Calculated properties

amorphous Hf65Al35 oxide
functional: r²SCAN+rVV10
remark: a learned potential made the glass
specific heat capacity in the harmonic approximation at 500 K: 0.398 J g⁻¹ K⁻¹
specific heat capacity in the harmonic approximation at 600 K: 0.413 J g⁻¹ K⁻¹

amorphous Co–B–P (72 at.% Co, 9 at.% B and 19 at.% P)
functional: r2SCAN
remark: a learned potential made the glass
specific heat capacity in the harmonic approximation at 100 K: 0.231 J g⁻¹ K⁻¹
specific heat capacity in the harmonic approximation at 150 K: 0.327 J g⁻¹ K⁻¹
specific heat capacity in the harmonic approximation at 200 K: 0.384 J g⁻¹ K⁻¹
specific heat capacity in the harmonic approximation at 250 K: 0.419 J g⁻¹ K⁻¹
specific heat capacity in the harmonic approximation at room temperature: 0.442 J g⁻¹ K⁻¹
specific heat capacity in the harmonic approximation at 400 K: 0.467 J g⁻¹ K⁻¹

amorphous Ge26Se52S22
functional: r²SCAN+rVV10
remark: a learned potential made the glass
specific heat capacity in the harmonic approximation at 500 K: 0.361 J g⁻¹ K⁻¹
specific heat capacity in the harmonic approximation at 600 K: 0.364 J g⁻¹ K⁻¹

amorphous Ti–Zr–W–B (32 at.% Ti, 26 at.% Zr, 24 at.% W and 18 at.% B)
functional: r2SCAN
remark: a learned potential made the glass
specific heat capacity in the harmonic approximation at 500 K: 0.279 J g⁻¹ K⁻¹
specific heat capacity in the harmonic approximation at 600 K: 0.283 J g⁻¹ K⁻¹

amorphous Si69Zr18Al13 oxynitride with 58% N
functional: r²SCAN+rVV10
remark: a learned potential made the glass
specific heat capacity in the harmonic approximation at 500 K: 0.810 J g⁻¹ K⁻¹
specific heat capacity in the harmonic approximation at 600 K: 0.861 J g⁻¹ K⁻¹

amorphous HfTiAlOx (Hf:Ti:Al = 49:29:22)
functional: r²SCAN+rVV10
remark: a learned potential made the glass
specific heat capacity in the harmonic approximation at 500 K: 0.459 J g⁻¹ K⁻¹
specific heat capacity in the harmonic approximation at 600 K: 0.477 J g⁻¹ K⁻¹

amorphous Fe–Hf–B (74 at.% Fe, 11 at.% Hf and 15 at.% B)
functional: r2SCAN
remark: a learned potential made the glass
specific heat capacity in the harmonic approximation at 100 K: 0.195 J g⁻¹ K⁻¹
specific heat capacity in the harmonic approximation at 150 K: 0.267 J g⁻¹ K⁻¹
specific heat capacity in the harmonic approximation at 200 K: 0.308 J g⁻¹ K⁻¹
specific heat capacity in the harmonic approximation at 250 K: 0.333 J g⁻¹ K⁻¹
specific heat capacity in the harmonic approximation at room temperature: 0.348 J g⁻¹ K⁻¹
specific heat capacity in the harmonic approximation at 400 K: 0.367 J g⁻¹ K⁻¹

amorphous Hf72W28 oxide
functional: r²SCAN+rVV10
remark: a learned potential made the glass
specific heat capacity in the harmonic approximation at 100 K: 0.124 J g⁻¹ K⁻¹
specific heat capacity in the harmonic approximation at 150 K: 0.180 J g⁻¹ K⁻¹
specific heat capacity in the harmonic approximation at 200 K: 0.223 J g⁻¹ K⁻¹
specific heat capacity in the harmonic approximation at 250 K: 0.256 J g⁻¹ K⁻¹
specific heat capacity in the harmonic approximation at room temperature: 0.281 J g⁻¹ K⁻¹
specific heat capacity in the harmonic approximation at 400 K: 0.314 J g⁻¹ K⁻¹

amorphous Ti–Ca–W–Si (58 at.% Ti, 24 at.% Ca, 6 at.% W and 12 at.% Si)
functional: r2SCAN
remark: a learned potential made the glass; the alloy has partly unmixed
specific heat capacity in the harmonic approximation at 500 K: 0.469 J g⁻¹ K⁻¹
specific heat capacity in the harmonic approximation at 600 K: 0.473 J g⁻¹ K⁻¹

amorphous Ni80Pd20
functional: r2SCAN
remark: a learned potential made the glass
specific heat capacity in the harmonic approximation at 500 K: 0.356 J g⁻¹ K⁻¹
specific heat capacity in the harmonic approximation at 600 K: 0.359 J g⁻¹ K⁻¹

amorphous Ge25Sb15Se60
functional: r²SCAN+rVV10
remark: a learned potential made the glass
specific heat capacity in the harmonic approximation at 500 K: 0.292 J g⁻¹ K⁻¹
specific heat capacity in the harmonic approximation at 600 K: 0.294 J g⁻¹ K⁻¹

amorphous Ti62Hf30Ta8 oxide
functional: r²SCAN+rVV10
remark: a learned potential made the glass
specific heat capacity in the harmonic approximation at 500 K: 0.513 J g⁻¹ K⁻¹
specific heat capacity in the harmonic approximation at 600 K: 0.532 J g⁻¹ K⁻¹

amorphous Si-B-O-N (cation ratio Si:B = 85:15, N/(N+O) = 0.5)
functional: r²SCAN+rVV10
remark: a learned potential made the glass
specific heat capacity in the harmonic approximation at 100 K: 0.202 J g⁻¹ K⁻¹
specific heat capacity in the harmonic approximation at 150 K: 0.354 J g⁻¹ K⁻¹
specific heat capacity in the harmonic approximation at 200 K: 0.493 J g⁻¹ K⁻¹
specific heat capacity in the harmonic approximation at 250 K: 0.615 J g⁻¹ K⁻¹
specific heat capacity in the harmonic approximation at room temperature: 0.720 J g⁻¹ K⁻¹
specific heat capacity in the harmonic approximation at 400 K: 0.881 J g⁻¹ K⁻¹

amorphous Si-Sr-O-N (cation ratio Si:Sr = 93:7, N/(N+O) = 0.67)
functional: r²SCAN+rVV10
remark: a learned potential made the glass
specific heat capacity in the harmonic approximation at 500 K: 0.890 J g⁻¹ K⁻¹
specific heat capacity in the harmonic approximation at 600 K: 0.953 J g⁻¹ K⁻¹

amorphous Si0.667C0.25N0.083:H (28 at.% H, 1.951 g/cm3)
functional: r²SCAN+rVV10
remark: a learned potential made the glass; the alloy has partly unmixed
specific heat capacity in the harmonic approximation at 500 K: 1.10 J g⁻¹ K⁻¹
specific heat capacity in the harmonic approximation at 600 K: 1.17 J g⁻¹ K⁻¹

amorphous Si–Sb–Te–Se (22 at.% Si, 12 at.% Sb, 27 at.% Te and 39 at.% Se)
functional: r²SCAN+rVV10
remark: a learned potential made the glass
specific heat capacity in the harmonic approximation at 500 K: 0.281 J g⁻¹ K⁻¹
specific heat capacity in the harmonic approximation at 600 K: 0.284 J g⁻¹ K⁻¹